First-principles data

Q: What does r2SCAN give for Ta5Sb4 in I4/m?
A: The density of states N(E) averaged over approximately EF ± 0.2 eV is 0.386 states/eV per atom.

Q: What does r2SCAN give for the (010) surface of Sr2Ag2Ge in C2/c (11.9 Å film)?
A: The density of states N(E) averaged over approximately EF ± 0.2 eV is 0.410 states/eV per atom.

Task: estimate the HSE06 result for BaSr2Cu in R-3m.
Answer: density of states N(E) averaged over approximately EF ± 0.2 eV 0.931 states/eV per atom and Fermi velocity averaged over the Fermi surface 3.044 10⁵ m/s

Task: estimate the PBEsol result for a (110)-oriented surface of MoMnFeGa in F-43m (film 4.1 angstroms in thickness).
Answer: density of states N(E) averaged over approximately EF ± 0.2 eV 1.190 states/eV per atom, DOS spin polarization near EF -8.52 % and maximum atom-resolved spin moment 2.440 Bohr magnetons

Task: estimate the HSE06 result for the (311) surface of CuSn2 in Fm-3m (9.6 Å film).
Answer: density of states N(E) averaged over approximately EF ± 0.2 eV 0.372 states/eV per atom

Task: estimate the HSEsol result for a thin (110)-oriented layer of NbRuRhAl (ca. 8 Å thick, outermost aluminum exchanged for copper).
Answer: density of states N(E) averaged over approximately EF ± 0.2 eV 0.467 states/eV per atom

Q: What does PBEsol give for a (11-20)-oriented surface of ScHfP2 in R-3m (film 12.9 angstroms in thickness)?
A: The density of states N(E) averaged over approximately EF ± 0.2 eV is 0.438 states/eV per atom.

Task: estimate the HSE06 result for HoNiGe2 in Cmcm.
Answer: density of states N(E) averaged over approximately EF ± 0.2 eV 0.309 states/eV per atom, DOS spin polarization near EF 1.29 % and maximum atom-resolved spin moment 4.042 Bohr magnetons

Task: estimate the HISS result for a (010)-oriented surface of TaPd2 in Immm (film 5.8 angstroms in thickness).
Answer: density of states N(E) averaged over approximately EF ± 0.2 eV 0.500 states/eV per atom

Task: estimate the r2SCAN+SOC result for a (110)-oriented surface of ordered In0.6Ga0.4Te in I4/mmm (film 12.1 angstroms in thickness) (remark: doubtful: the k-mesh, or the interpolation on it, may be too coarse).
Answer: density of states N(E) averaged over approximately EF ± 0.2 eV 0.372 states/eV per atom

Q: What does HSE06 give for a (010)-oriented surface of ScHfAu4 in C2/m (film 5.3 angstroms in thickness)?
A: The density of states N(E) averaged over approximately EF ± 0.2 eV is 0.563 states/eV per atom.

Q: What does r2SCAN give for a (001)-oriented surface of Rh4Ni in Immm (film 13.2 angstroms in thickness)?
A: The density of states N(E) averaged over approximately EF ± 0.2 eV is 1.711 states/eV per atom.

Task: estimate the LDA result for a (0001)-oriented surface of Mg4PdAu2 in R-3m (film 14.6 angstroms in thickness).
Answer: density of states N(E) averaged over approximately EF ± 0.2 eV 0.371 states/eV per atom

Task: estimate the PBEsol result for a (010)-oriented surface of Nb5GaSn2 in C2/c (film 10.6 angstroms in thickness).
Answer: density of states N(E) averaged over approximately EF ± 0.2 eV 0.849 states/eV per atom

Task: estimate the r2SCAN+D3(BJ) result for a (0001)-oriented surface of RhZn2Ga in P63/mmc (film 7.9 angstroms in thickness) (remark: doubtful).
Answer: density of states N(E) averaged over approximately EF ± 0.2 eV 0.418 states/eV per atom

Q: What does PBEsol give for a (110)-oriented surface of MnCo4 in I4/m (film 7.7 angstroms in thickness)?
A: The density of states N(E) averaged over approximately EF ± 0.2 eV is 1.555 states/eV per atom, the DOS spin polarization near EF is -19.19 % and the maximum atom-resolved spin moment is 2.395 Bohr magnetons.